Crystal	Space group	System	Method	Remark	Result
a-SiO₂ (4.1 OH/nm²)	-	bis(cyclopentadienyl)ruthenium adsorbed on a full inhibitor layer of trimethoxy(propyl)silane (bound by Si(nPr)(OMe)3 + H* → SiC5H13O2* + CH4O; 2.8 per nm²), less one molecule per cell,, 1.45 nm² cell	rev-vdW-DF2//r2SCAN+rVV10	not checked against measurements; one patch of a glass that a learned potential made; the slab has a lower form	molecular adsorption energy (negative if bound) -0.66 eV
H interstitial near the amorphous HfO₂/amorphous In₃GaZn₂O₈ interface	-	3.0 Å into the amorphous In3GaZn2O8 from interface 1, bonded to 1 O at charge +1, bonded to 1 Ga + 1 In at charge -1	HSE06	one site in one model	net magnetic moment (spin only) in charge state +1 0.00 μB; length of the shortest bond formed by the H atom, with O, charge state +1 1.016 angstrom; IAO atomic charge of H for the defect in charge state +1 0.36 e
transfer of one fluorine atom from adsorbed Mo(NH₂)F to the Mo/N-terminated β-Mo₂N(001) surface to leave adsorbed Mo(NH₂)	-	-	harmonic transition-state theory on RPBE//rev-vdW-DF2	the program warned about an electronic state	decadic logarithm of the forward rate coefficient in s⁻¹ at 200 °C 1.1; decadic logarithm of the forward rate coefficient in s⁻¹ at 300 °C 3.2; decadic logarithm of the forward rate coefficient in s⁻¹ at 400 °C 4.7; 300 °C reverse rate constant per site at unit coverages, log10(k/s⁻¹) 9.7
AlH₃Cl_ads → AlH₃_ads + Cl_ads on aluminum-terminated Al₃Ta(110)	-	-	harmonic transition-state theory on RPBE//rev-vdW-DF2	-	decadic logarithm of the forward rate coefficient in s⁻¹ at 200 °C 11.8; decadic logarithm of the forward rate coefficient in s⁻¹ at 300 °C 12.1; decadic logarithm of the forward rate coefficient in s⁻¹ at 400 °C 12.2; 300 °C reverse rate constant per site at unit coverages, log10(k/s⁻¹) 10.9
hydroxyl-covered monoclinic HfO₂(-111) with OH densities of 2.3 nm⁻² (terminal) and 2.3 nm⁻² (bridging)	-	surface O atom (bonded to Hf, and to Hf of the adsorbate; level with the adsorbate-free surface's top heavy atom) beside the adsorbed product of the step O-H* + (O)2Hf(NEtMe)2* → (O)3Hf(NEtMe)* + HNEtMe (earlier: Hf(NEtMe)4 binds at O-H and loses NEtMe as HNEtMe, then the grafted group loses NEtMe as HNEtMe to another O-H), coverage 0.76 per nm²	r2SCAN ΔSCF on r2SCAN+rVV10 geometries	its lab check passed, but had no case like this; the product may have lower forms	O 1s BE (vs. E_vac of the adsorbate-free surface, one-point calibration to experiment) 534.82 eV; oxygen 1s core-electron binding energy shift (ΔCEBE) from the same level in the substrate -0.38 eV; ΔBE_initial(O 1s) vs. substrate peak -0.50 eV; screening component of the substrate-referenced oxygen 1s binding-energy shift 0.12 eV
clean Ir(111)	-	surface Ir atom (bonded to H and 9 Ir, and to Al of the adsorbate; 0.1 Å above the adsorbate-free surface's top heavy atom; one of 3 alike) beside reacted AlH3(NMe3) (split into C3H9AlN (on Ir) and 3 × H (on Ir)), coverage 0.98 per nm²	PBEsol ΔSCF on r2SCAN+rVV10 geometries	its lab check passed, but had no case like this; other products may be lower	Ir 4f7/2 core-level binding energy relative to EF (calibrated against one experimental peak) 60.68 eV; iridium 4f7/2 core-electron binding energy shift (ΔCEBE) from the same level in the substrate -0.13 eV
reaction TaH2(Cp)* → TaH(Cp)* + H* on Si-terminated TaSi2(10-12)	-	-	optB88-vdW//rev-vdW-DF2	this method puts whole depositions too far uphill; the surface itself rearranges	reaction energy for separately adsorbed reactants and products -0.13 eV
NH₂/NH-terminated amorphous Si₃N₄ (4.3 NH₂/nm², 4.3 NH/nm²)	-	reaction Mo(CO)6 → MoC6O6(NH2)* (in which the surface's Si-N bond parts, with what it took from the surface in brackets) at a full inhibitor layer of trichloro(propyl)silane (bound by Si(nPr)Cl3 + H* → SiC3H7Cl2* + HCl; 2.6 per nm²), 1.16 nm² cell	rev-vdW-DF2//r2SCAN+rVV10	not checked against measurements; its edge-sharing tetrahedra may be unusually reactive; one patch of a glass that a learned potential made; the slab has a lower form	adsorbed-product state energy with respect to the isolated reactants 1.53 eV
low-density a-InGaZnO₄ (4.75 g/cm³) with interstitial H	-	mean over 3 sites with 1 Ga + 1 Zn around the site	HSE06	a learned potential made the glass; not checked against measurements; in r2SCAN it would probably ionise first at some sites	lowest barrier for a single H hop between metal atoms, charge state -1 0.70 eV
SiH₂I* → SiH₂* + I* on Ru/Si-terminated RuSi(110) with the CsCl structure	-	-	r2SCAN+rVV10//rev-vdW-DF2	the same calculation in rev-vdW-DF2 missed its lab check; no saddle was found on the path	forward barrier on the proposed reaction coordinate, measured from the adsorbed reactant 0.01 eV
one Li atom on free-standing monolayer 1T-HfSe2 with two Se vacancies, one in each face and as close as they can be	-	where it lands	r2SCAN+rVV10	this method missed its lab check	magnitude of z relative to the sheet midplane 2.27 angstrom
molybdenite (MoS₂)	No. 194	Er_Mo defect	r2SCAN+rVV10 with HSE06 band edges	the carriers may be the host's own; this method missed its lab check on levels	zero-phonon line for electron capture in charge state 0 1.31 eV; lattice reorganization energy λ (e⁻ capture, initial q = 0) 0.01 eV; emission bandwidth at 300 K for electron capture by a center of charge 0 0.06 eV
the aqueous conversion of [CeF3(H2O)5]⁺ (dodecahedral, singlet) to [CeF3(H2O)6]⁺ (tricapped trigonal prismatic, singlet)	-	balanced by liquid water	PBE0-D3(BJ)/SMD//B3LYP-D4 with no outer waters	not checked against measurements	standard Gibbs free energy change at 25 °C 22.6 kJ/mol
Mg₂Tl	No. 189	r2SCAN structure	LAK	-	mean Fermi velocity vF 9.56 ×10⁵ m/s
an O vacancy in amorphous In-Ga-Zn oxide (In:Ga:Zn = 4:1:1)	-	mean over 4 sites with 3 In + 1 Zn around the O site	HSE06	a learned potential made the glass; probably too shallow; leaves out levels buried in the valence band; some of its traps are shallow in r2SCAN, and may ionise in a larger cell	position of the filled Kohn-Sham defect state relative to the CBM, q = 0 -0.56 eV
hcp Ru(10-10) roughened by a two-layer-high mound of about one monolayer of its own atoms	-	cut with its top layer 0.78 Å above the next, 92 Å² surface cell	r2SCAN + Boltzmann transport	this method missed its lab check	1 - p (0 for a specular surface) 0.848; current-direction-averaged slope of film resistivity versus inverse thickness per surface, thick-film limit 5.74 μΩ cm nm; Δρ·d per surface, thick-film limit, I ∥ [1-210] 7.85 μΩ cm nm; Δρ·d per surface, thick-film limit, I ∥ [0001] 3.63 μΩ cm nm
amorphous Ta2O5 with 4.7 OH per nm²	-	reaction O-H* + Zr(NMe2)4 → O-Zr(NMe2)3* + HNMe2 (first ligand exchange), 1.27 nm² cell	r2SCAN+rVV10	this method missed its lab check on barriers; a barrierless path may exist; a lower path may exist; one patch of a glass that a learned potential made	Ea from the adsorbed state 0.03 eV; apparent activation energy (TS relative to the separated reactants) -1.63 eV; reverse activation energy from the adsorbed products 0.56 eV
half-reaction [Sn(OH)₃(H₂O)₃]⁺(aq) + 2 e⁻ → [Sn(OH)₃]⁻(aq) + 3 H₂O	-	-	ωB97M-V/C-PCM//B3LYP-D4 with no outer waters and a literature proton hydration energy	the same calculation in ωB97M-V/SMD missed its lab check	E°_red (vs. SHE) 0.17 V
SiH₃Cl_ads on molybdenum (111)	-	-	rev-vdW-DF2	some starts fell apart, so it may be short-lived	vibrational zero-point energy change accompanying adsorption -0.07 eV; adsorbate net charge from Bader charge analysis -0.80 e; adsorbate-induced work function change, one adsorbate per 1.2 nm² 0.26 eV; top harmonic vibrational frequency of the adsorbed species 2112 cm-1
gas-phase reaction Fe(C6H6)(dmbd) → Fe(C6H6) + dmbd	-	dmbd: 2,3-dimethylbutadiene	PBE0-D3(BJ)	not checked against measurements; the functionals disagree widely	BDE at 298 K 213.0 kJ/mol; reaction entropy at 298 K and 1 bar 195 J/(mol K)
AlCpI2 adsorbed on Al/Rh-terminated RhAl(110)	-	-	detailed balance with unit sticking on RPBE//rev-vdW-DF2	the same calculation in rev-vdW-DF2 missed its lab check on binding energies; some starts fell apart, so it may be short-lived	log10(kd/s⁻¹) for desorption at 200 °C 9.2; log10(kd/s⁻¹) for desorption at 300 °C 10.9; log10(kd/s⁻¹) for desorption at 400 °C 12.1
single Ru adatom on the Cu(111) surface alloy with 25 at.% Si in the outermost layer	-	-	RPBE	the same calculation in r2SCAN+rVV10 missed its lab check on metal adatoms; a lower site may have been missed; functionals disagree on its spin; the added element's arrangement is assumed	adatom adsorption energy, E_ads = E(slab+atom) − E(slab) − E(atom) -3.832 eV
diamond cubic Si	Fd-3m	C on Si's site next to interstitial Cr, in its lowest form at each charge	HSE06	the pair may not be bound	ΔE^f (q = +1, EF = Ev, hydrostatic, ΔV/V0 = -1.5%) -136 meV; ΔE^f (q = +1, EF = Ev, hydrostatic, ΔV/V0 = +1.5%) 131 meV; ΔEf at -2% biaxial strain in the (001) plane, lowest-energy defect orientation, q = +1, EF = E_VBM -206 meV; ΔEf at +2% biaxial strain in the (001) plane, lowest-energy defect orientation, q = +1, EF = E_VBM 351 meV; formation enthalpy change of the defect in charge state +1 with uniaxial loading along [110] to -1% strain, preferred orientation, Fermi energy at the valence-band edge -10 meV; formation enthalpy change of the defect in charge state +1 with uniaxial loading along [110] to +1% strain, preferred orientation, Fermi energy at the valence-band edge 83 meV
FSG (SiOF) with 7 at.% F (modeled as Si₃₆F₈O₆₈)	-	one H2O molecule, at one cell's bottleneck, in a ring of 8 Si and 8 O atoms, centred 1.72 Å from the nearest atom of the undisturbed glass, closest contact H to F 1.91 Å	rev-vdW-DF2 on r2SCAN+rVV10 geometries	not checked against measurements; the glass is a bond-switching model	ETS − E_gas for permeation (TS: highest point of the easiest path through the glass, gas: free-gas reference state) 0.23 eV; diffusion barrier (highest point on the lowest-barrier path through the glass, relative to the lowest-energy site) 0.67 eV
adsorbed HCOOH on clean anatase-TiO₂(101)	-	coverage 0.86 per nm², intact	r2SCAN+rVV10	-	slab deformation energy 0.36 eV; adsorbate strain energy (distortion/interaction analysis) 0.20 eV; adsorbate-surface interaction energy E_int at the adsorbed geometry -1.83 eV; nonlocal vdW term of the adsorption energy -0.20 eV; change in vibrational zero-point energy (ZPE) due to adsorption 0.03 eV; top harmonic vibrational wavenumber of the adsorbate 3065 cm-1
alpha-Al₂O₃	No. 167	(Va_Al + Va_O) complex, charge -1, atom: Al with 5 O at 1.74 to 2.04 Å, 2.1 Å from the defect	r2SCAN ΔSCF	such values missed their lab check, which had only other elements	Al 2p XPS chemical shift relative to the defect-free host -0.17 eV; initial-state contribution to the Al 2p core-level shift relative to the perfect crystal -0.23 eV; ΔEB(Al 2p) due to final-state effects (vs. the pristine host) 0.06 eV
clean W(110)	-	bis(ethylcyclopentadienyl)ruthenium adsorbed on a full inhibitor layer of (dimethylamino)trimethylsilane (bound by SiMe3(NMe2) → SiC5H14N* + ½ H2; 2.0 per nm²), 1.48 nm² cell	optB88-vdW//r2SCAN+rVV10	not checked against measurements	molecular adsorption energy (negative if bound) -0.87 eV
gaseous In(NEtMe)3	-	name: tris(ethylmethylamido)indium	ωB97M-V//ωB97X-D3(BJ)	-	In 5p component of the MO hosting the attached electron after geometry relaxation of the anion 38 %; In 5s component of the MO hosting the attached electron after geometry relaxation of the anion 24 %; N 2p component of the MO hosting the attached electron after geometry relaxation of the anion 24 %; H 1s component of the MO hosting the attached electron after geometry relaxation of the anion 5 %; r_rms of the extra electron's orbital in the relaxed anion 2.3 angstrom
tetragonal P42/nmc phase of Hf₀.₅Zr₀.₅O₂ with Si on 3.12% of the cation sublattice and charge-uncompensated vacancies on 1.56% of the O sublattice	-	stress-free, one quasi-random Zr16Hf15SiO63 cell	PBEsol	the same calculation in r2SCAN+rVV10 missed its lab check; functionals disagree widely	⟨ε^S⟩, static relative permittivity 50.6; smallest principal static relative permittivity, strain-clamped 21.8; middle eigenvalue of the static dielectric tensor at fixed strain 60.8; highest principal static relative permittivity at constant strain 69.3
surface-bound SiHI₂ on silicon-terminated C54-TiSi₂(111)	-	-	rev-vdW-DF2	this method missed its lab check	formation energy E_f with respect to gaseous HI, SiH₄ and H₂ -2.48 eV
Mo₃Si	No. 223	free-standing (110) slab, 0.43 nm thick,, 5 atomic layers, both faces Si-terminated	r2SCAN	this method missed its lab check on elements' work functions	WF 4.61 eV
CHOH* dissociation into CH* and OH* on the Al/Ni-terminated NiAl(110) surface	-	-	RPBE//rev-vdW-DF2	not checked against measurements	reaction energy for separately adsorbed reactants and products -1.13 eV